Computed values

harmonic transition-state theory on optB88-vdW//rev-vdW-DF2 predicts that the reaction RhH(CO)4* → RhH(CO)3* + CO* on Rh(111) precovered with 7.9 CO per nm² (1.01 nm² cell) (remark: the same calculation in rev-vdW-DF2 missed its lab check on clean surfaces' barriers; the saddle has no imaginary mode on a rigid slab; may be too fast, as any rise to the separated fragments isn't counted) has a log10(s$_r$) at 300 °C, with s$_r$ the reactive sticking coefficient without blocking by the layer of 0.0.

harmonic transition-state theory on RPBE//rev-vdW-DF2 gives the reaction N2H4* → 2 NH2* on Ru(0001) precovered with 5.9 C2H5 per nm² (1.02 nm² cell) (remark: any barrier to entering the layer is left out) a log10(s$_r$) at 300 °C, with s$_r$ the reactive sticking coefficient without blocking by the layer of -13.4.

harmonic transition-state theory on RPBE//rev-vdW-DF2 gives the loss of one H atom from adsorbed N$_2$H$_4$ to the Mo(110) surface, leaving NH$_2$NH* and H*, at an iodine precoverage of 6.2 atoms per nm² (surface cell area 1.12 nm²) (remark: any barrier to entering the layer is left out) a log10(s$_r$) at 300 °C, with s$_r$ the reactive sticking coefficient without blocking by the layer of -11.0.

harmonic transition-state theory on rev-vdW-DF2 gives the reaction Ir(C2H4)2(Cp)* → Ir(C2H4)2* + (Cp)* on Ir(211) precovered with 7.7 NH per nm² (surface cell area 1.82 nm²) (remark: this method missed its lab check on clean surfaces' barriers; may be too fast, as any rise to the separated fragments isn't counted) a log10(s$_r$) at 300 °C, with s$_r$ the reactive sticking coefficient without blocking by the layer of -0.2.